Computed values

Calculations on a free-standing (111) film of 6 cation layers cut from polar orthorhombic (Pca21) ZrO2 (polar axis c, 1×2 cell, with 2 × (OH⁻ added on the positive face and H⁺ added on the negative face), doped with 2 Al for Zr and 1 O vacancy per 92 Å² cell, dopants in the outermost cation layer at the polarization's positive face) with PBEsol on r2SCAN+rVV10 geometries (remark: not checked against measurements; includes a lasting rearrangement of the host; sensitive to the arrangement of H) yield a change in E_vac(positive polar face) − E_vac(negative polar face) due to doping of 0.06 eV.

Calculations on a shorted capacitor of polar (Pca21) HfO2 (001) between Ag(111) electrodes (8 cation planes thick, fcc Ag strained to fit the film, abrupt single-domain model, polarization counted from cubic fluorite) with PBEsol on r2SCAN+rVV10 geometries (remark: not checked against measurements) yield an out-of-plane internal field E_int in the film (positive if parallel to the polarization) of -0.4 MV/cm.

With rev-vdW-DF2, we obtain for Co(Me-amd)2 adsorbed on Co/Si-terminated CoSi(100) precovered with 5.1 CH3 per nm² (1.56 nm² cell, Me-amd: N,N'-dimethylacetamidinate) a total net Bader charge summed over the adsorbate atoms of -0.96 e, a ΔΦ (after minus before adsorption) of -0.57 eV and a harmonic ν_max of the adsorbate of 3083 1/cm.

With harmonic transition-state theory on RPBE//rev-vdW-DF2, we obtain for the reaction Hf(CH3OH)(MeCp)2(NH2)* → Hf(MeCp)2(NH2)* + CH3OH* on Hf/N-terminated HfN(100) a log10(kf/s⁻¹) at 200 °C of 8.4, a log10(kf/s⁻¹) at 300 °C of 9.2, a log10(kf/s⁻¹) at 400 °C of 9.8 and a 300 °C reverse rate constant per site at unit coverages, log10(k/s⁻¹) of 4.3.

Calculations on iodine trapped by the silicon vacancy in TiSi (titanium monosilicide) in Pnma, orthorhombic (I next to 7 Ti and 3 Si) with r²SCAN yield a minimum I-Ti distance of 2.60 Å, a minimum I-Si distance of 2.72 Å and a distance from I to the nearest ideal Si lattice site (vacant) of 0.17 Å.

Calculations on the recoil ejection of Mo from the surface of (100)-oriented molybdenum with 7.6 × 10¹⁴ nitrogen atoms/cm² added to its bare surface (kick along the outward normal to the Mo atom, which has 9 Mo-Mo and 4 Mo-N bonds to the surface and lies 0.35 Å below the highest atom, 0.79 nm² cell at 0 K) with r2SCAN molecular dynamics (remark: this method missed its lab check on differences between elements' cohesive energies; from the kinematics of one elastic head-on hit from behind, so not a sputtering threshold) yield a lowest helium ion kinetic energy that can impart the threshold recoil of 49.7 eV, a lowest neon ion kinetic energy that can impart the threshold recoil of 13.3 eV, a lowest argon ion kinetic energy that can impart the threshold recoil of 9.21 eV, a lowest krypton ion kinetic energy that can impart the threshold recoil of 7.68 eV, a lowest xenon ion kinetic energy that can impart the threshold recoil of 7.84 eV and a critical electron-beam energy for recoil ejection of 265 keV.

With r²SCAN, we obtain for a Zn atom (bonded to 4 O; 3.52 Å from the defect) at an O vacancy (charge +2; the missing O was bonded to 2 Ga and 1 Zn; nearest metals Zn at 2.2 Å, Ga at 2.7 Å, Ga at 3.3 Å, Ga at 3.5 Å and Zn at 3.5 Å) in amorphous gallium zinc oxide with an atomic Ga:Zn ratio of 2:1 (remark: not checked against measurements; a learned potential made the glass; without the cell's charged background, about 0.2 eV higher per unit of positive charge; with the core hole its sign may differ) an initial-state chemical shift of the Zn 1s binding energy from its mean in the defect-free film of -0.26 eV and a ΔEB(Zn 1s, initial state) with respect to the same site in the defect-free cell of 0.12 eV.

Calculations on W diffusion along the coincidence interface of Ru(0001) with Ti(0001) (matched at 16:13 surface cells, rotated by 13.9°, Ti strained by 2.2% and 2.2%) with r²SCAN (remark: this method missed its lab check; an idealized interface; metastable, as the host can rebuild around the defect) yield an Em(W_Ru–V_Ru) along [2-1-10] of 1.90 eV, an Em(W_Ru–V_Ru) along [01-10] of 1.90 eV, a migration energy of the W interstitial or interstitialcy along [2-1-10] of 3.18 eV and a migration energy of the W interstitial or interstitialcy along [01-10] of 3.18 eV.

Calculations on a Ga atom (bonded to 5 O; to 4 O without the defect; 3.92 Å from the defect) at interstitial H (charge -1; as a hydroxyl; nearest metals Zn at 2.3 Å, Zn at 2.4 Å, In at 2.6 Å, Ga at 2.6 Å and Ga at 2.7 Å) in amorphous In-Ga-Zn oxide (In:Ga:Zn = 2:3:1) with LAK on r2SCAN geometries (remark: such values missed their lab check; a learned potential made the glass; metals trap two of the electrons, and in HSE06 such forms are almost never as stable as charge +1; includes a lasting rearrangement of the glass; the sign means little, as η is near 1) yield a gallium-71 quadrupolar coupling C_Q of -15.8 MHz.

Calculations on the gas-phase protolysis Ru(OH)F4 + H2O → Ru(OH)2F3 + HF with r2SCAN-D4//ωB97X-D3(BJ) (remark: the same calculation in ωB97M-V missed its lab check on activation energies; the saddle lies below the separated products) yield a ΔH‡ for the quartet channel at T = 298 K referenced to the isolated reactants of -63.1 kJ/mol.

Calculations on a P-on-Al substitution in wurtzite aluminium nitride (net spin 0 μB at charge +2 and 1 μB at charge +1) with r²SCAN (remark: one charge is never the lowest (negative U); such energies were too low in their lab check) yield an E_opt (vertical), electron photoionization to the conduction band from charge +1 of 2.78 eV and a vertical emission energy for radiative capture of a hole by the defect in charge state +1 of 2.12 eV.

Calculations on the HfH2(CH3O)2 + SiH4 → HfH3(CH3O) + SiH3OCH3 ligand-exchange transition state in the gas phase (singlet path) with ωB97X-D3(BJ) yield an imag. freq. (abs. value) of 257 1/cm, a Hf···Si separation in the additional bonding contact between the reactants of 3.10 Å, a Mayer bond order of the additional Hf–Si bond between the two reactants of 0.18 and a q_Hirshfeld (first reactant fragment) of 0.10 e.

Calculations on the aqueous conversion of [CeF2(H2O)7]²⁺ (tricapped trigonal prismatic, singlet) to [CeF2(H2O)6]²⁺ (dodecahedral, singlet) (balanced by liquid water) with LC-ωPBE-D3(BJ)/SMD//B3LYP-D4 with no outer waters (remark: not checked against measurements) yield a Gibbs energy change under standard-state conditions at 25 °C of -28.4 kJ/mol.

With PBEsol at r2SCAN's lattice, we obtain for an Al-on-Si substitution next to a S-on-O substitution in α-quartz silicon dioxide in P3221, trigonal (charge +3, C1 symmetry, local vibrational mode: the only one, mainly a stretch of O-S, in a phonon gap) (remark: its lab check passed, but had no case like this; the structure may be metastable in r2SCAN) an ω_harm of 903 1/cm.

With ωB97M-V/SMD//B3LYP-D4, we obtain for the second intermediate in the aqueous cleavage of the Ge-Ge bond of Ge(OH)2-Ge on an edge of a ten-atom cage cut from germanium and capped with H, as on a (100) face (a cluster model of germanium) by OH⁻ (3 further explicit waters, etchant at 1 mol/L, associative path; at this point: with the bond broken and a new group on the center) a central Ge atomic charge (IAO) of 1.36 e and a q_IAO(leaving Ge) of -0.39 e.

With rev-vdW-DF2, we obtain for an ordered monolayer of the carboxylic acid C8H8O2 (R-COOH → RCOO* + ½ H2, R = benzyl) on bare W(110) surface (4.72 molecules per nm², 2 per cell) (remark: not checked against measurements) a work function Φ of the uncoated substrate of 5.07 eV.